Computed values

## D019 WCo3 (space group P6_3/mmc, hexagonal), ferromagnetically ordered
DFT-PBEsol results
magnetic moment: 0.19 μB per atom

## UFeAl (space group P-62m, hexagonal)
DFT-r2SCAN results
remark: doubtful
magnetic moment: 0.21 μB per atom

## MnB4 (space group Immm, orthorhombic), [001], [100] shear strain component = +1.5%
DFT-r2SCAN results
magnetic moment: 0.13 μB per atom

## BaGdMn4O7 (space group Cmc21)
PBE+U results
magnetic moment: 0.49 μB per atom